[r²SCAN] BeS (R3m): in-plane electron effective mass m*ab = 0.40 m0, electron effective mass along c = 21 m0
[r2SCAN+rVV10] CuICl (P-1): electron effective mass along [11̄0] = 0.66 m0, electron effective mass along a direction 21° from [101] = 1.9 m0, electron effective mass along a direction 30° from [111̄] = 19 m0
[r2SCAN+rVV10] Rb₃YU₂Se₆ (C2/m): electron effective mass me* along the b direction = 0.45 m0, effective mass mn* for electrons 9° away from the a axis = 0.51 m0, electron effective mass along a direction 9° from the reciprocal axis c* = 0.71 m0
[r²SCAN] PbGe(PO₄)₂ (C2/m): electron effective mass me* along the b direction = 0.49 m0, electron effective mass along a direction 17° from the reciprocal axis c* = 0.54 m0, effective mass mn* for electrons 17° away from the a axis = 0.97 m0